Simulation summary

At the r2SCAN molecular dynamics level, the recoil ejection of Mo from the surface of bare Mo(100) (kick 25° from the outward normal at a random open azimuth to the Mo atom, which has 9 Mo-Mo bonds to the surface and is outermost, 0.79 nm² cell at 0 K, one trajectory after a recoil of 8.699 eV) shows a Mo rise (t = 14.05 fs) of 0.52 Å, a Mo rise (t = 30.96 fs) of 1.07 Å, a Mo rise (t = 46.84 fs) of 1.54 Å, a Mo rise (t = 67.02 fs) of 2.06 Å, a Mo rise (t = 88.89 fs) of 2.54 Å and a Mo rise (t = 115.78 fs) of 3.05 Å.